{"formula": "I4 S1 Tl6", "sg": "P4/mnc, #128", "xc": "r2SCAN+rVV10", "bulk modulus [GPa]": 16}
{"formula": "Au2 Ca1 P4", "sg": "Fddd, #70", "xc": "r²SCAN", "bulk modulus [GPa]": 54}
{"formula": "Co1 Ni9 Pt2", "sg": "P4/mmm, #123", "xc": "r²SCAN", "bulk modulus [GPa]": 219}
{"formula": "Ga3 V2 Zr3", "sg": "P6_3/mcm, #193", "xc": "r²SCAN", "bulk modulus [GPa]": 115}
{"formula": "B6 Cr1 Zr2", "sg": "P6/mmm, #191", "xc": "r²SCAN", "bulk modulus [GPa]": 230}
{"formula": "Cu4 Ga3 La2 Mg1", "sg": "P-4m2, #115", "xc": "r²SCAN", "bulk modulus [GPa]": 81}
{"formula": "Cl1 Ga4 La3", "sg": "I4/mcm, #140", "xc": "r²SCAN", "bulk modulus [GPa]": 68}
{"formula": "Mn3 Ni2 Si1", "sg": "Fd-3m, #227", "xc": "r²SCAN", "bulk modulus [GPa]": 136}
{"formula": "In2 La2 Sc1", "sg": "C2/m, #12", "xc": "r²SCAN", "bulk modulus [GPa]": 49}
{"formula": "As1 Bi2 La6 Te3", "sg": "C2/m, #12", "xc": "r2SCAN+rVV10", "bulk modulus [GPa]": 59}
{"formula": "Al2 Ni1 Y1", "sg": "Cmcm, #63", "xc": "r²SCAN", "bulk modulus [GPa]": 97}
{"formula": "C6H8Cl2O4Pb2", "sg": "P21/c", "xc": "r2SCAN+rVV10", "bulk modulus [GPa]": 35}
{"formula": "CdC2O4", "sg": "P21/c", "xc": "r²SCAN", "bulk modulus [GPa]": 53}
{"formula": "Fe1 Ni3 S4", "sg": "P-43m, #215", "xc": "r²SCAN", "bulk modulus [GPa]": 54}
{"formula": "C3 Ti5 V1", "sg": "C2/m, #12", "xc": "r²SCAN", "bulk modulus [GPa]": 203}
{"formula": "Mn4 Pd1 Ti5", "sg": "P4/mmm, #123", "xc": "r²SCAN", "bulk modulus [GPa]": 125}
{"formula": "As1 Ba2 Bi1 Pd6", "sg": "R-3m, #166", "xc": "r²SCAN", "bulk modulus [GPa]": 78}
{"formula": "C10H6Cl6N2Zn", "sg": "P-4b2, #117", "xc": "r2SCAN+rVV10", "bulk modulus [GPa]": 17}
{"formula": "Ta1 Te4 Ti1", "sg": "C2/m, #12", "xc": "r2SCAN+rVV10", "bulk modulus [GPa]": 33}
{"formula": "VRh4Zn2Sn", "sg": "P4/mmm", "xc": "r²SCAN", "bulk modulus [GPa]": 200}
{"formula": "Au1 La1 Sr1", "sg": "Cmcm, #63", "xc": "r²SCAN", "bulk modulus [GPa]": 32}
{"formula": "Mg3 Tb1", "sg": "Fm-3m, #225", "xc": "r²SCAN", "bulk modulus [GPa]": 43}
{"formula": "B6 Rh9 Sr2", "sg": "P6/mmm, #191", "xc": "r²SCAN", "bulk modulus [GPa]": 195}
{"formula": "La3Bi5O12", "sg": "I-43m", "xc": "r²SCAN", "bulk modulus [GPa]": 56}